Calculated properties

When N(CH3)2 transfer from adsorbed Al(N(CH3)2) to the Mo(110) surface leaving a bare Al adatom is calculated with optB88-vdW//rev-vdW-DF2 (remark: this method puts whole depositions too far uphill), the reaction energy with each species adsorbed separately is -0.12 eV.
When the reaction Ta(NH)Br2* → TaBr2* + NH* on N-terminated ε-TaN(10-11) is calculated with optB88-vdW//rev-vdW-DF2 (remark: this method puts whole depositions too far uphill), the reaction energy with each species adsorbed separately is 0.56 eV.
When the reaction Co(tmeda)Cl* → CoCl* + tmeda* on Co/Si-terminated CoSi(100) precovered with 15.4 Si per nm² (1.56 nm² cell, tmeda: tetramethylethylenediamine) is calculated with rev-vdW-DF2 (remark: this method puts whole depositions too far uphill; the surface itself rearranges; an adsorbed state may be short-lived; the layer rearranges into a higher form than its reference, and a lower one may exist; the layer is metastable), the reaction energy with each species adsorbed separately is 0.26 eV.
We ran RPBE//rev-vdW-DF2 on the elementary step AlH(CH3)2Br* + TiBr3* → Al(CH3)2Br* + TiHBr3* on Al-terminated Al3Ti(110) (remark: this method puts whole depositions too far uphill; the program warned about an electronic state; an adsorbate has partly split) and found that its reaction energy with each species adsorbed separately is -0.27 eV.
When the etch step (*Si)2(*SiH)CH + F2(g) → (*Si)2CHF + *SiHF (F2 breaking the C-Si dimer bond; C in place of the reacting Si atom) on Si(100)-(2×1), with one H on each dimer atom (1.18 nm² cell) is calculated with HSE06-D3(BJ)//r2SCAN+rVV10 (remark: not checked against measurements), the reaction energy from separated reactants to product at the most favorable site found is -6.33 eV.
We ran rev-vdW-DF2 on the dissociation of adsorbed C2H5 into adsorbed CH3 and CH2 on the Si-terminated (112) surface of tetragonal MoSi2 (remark: not checked against measurements) and found that its reaction energy with each species adsorbed separately is -0.01 eV.
We ran r2SCAN+rVV10 on the reaction Mo(cht)(CO)3 → Mo(cht)(CO)2* + CO (Mo(cht)(CO)3 = tricarbonyl(cycloheptatriene)molybdenum) at a full inhibitor layer of bis(dimethylamino)dimethylsilane (bound by SiMe2(NMe2)2 + H* → SiC4H12N* + C2H7N; 2.1 per nm²), less one molecule per cell, on amorphous SiO2 surface with an OH density of 4.1 nm⁻² (1.45 nm² cell) (remark: not checked against measurements; one patch of a glass that a learned potential made; the reference layer relaxed to a lower form; the slab has a lower form) and found that its energy change of reaction from isolated reactants to adsorbed products is 0.88 eV.
We ran HSE06-D3(BJ)//r2SCAN+rVV10 on the reaction EtSH → SEt* + H* (by S-H scission; EtSH = ethanethiol) on amorphous HfO2 surface with an OH density of 6.7 nm⁻² (1.19 nm² cell) (remark: not checked against measurements; one patch of a glass that a learned potential made; other bonds change too) and found that its ΔE_rxn (separated reactants → adsorbed products, surface annealed) is -1.04 eV.